According to HSE06 ΔSCF, a Ge atom (bonded to 2 Si at 2.39 to 2.62 Å and 2 Ge at 2.45 to 2.51 Å; 3.5 Å from the defect's centre; 2.4 Å into the Si0.5Ge0.5 from the interface) at a Ge vacancy (charge -2; 4.9 Å into the Si0.5Ge0.5 from the interface) in a stack of epi-Si₀.₅Ge₀.₅ on (001) Si with no strain relaxation (remark: atoms' shifts narrowly missed their lab check; one small model of the interface) has a Ge 2p core-level shift relative to the same atom in the defect-free structure of -0.83 eV.

According to HSE06 ΔSCF on r²SCAN geometries, Hf on Ge's site next to interstitial H in alpha-quartz GeO2 (space group P3121) (charge +1, atom: Ge with 4 O at 1.72 to 1.83 Å, 2.3 Å from the defect) (remark: such values missed their lab check) has a Ge 2p core-level binding energy shift from the defect-free crystal of 1.17 eV.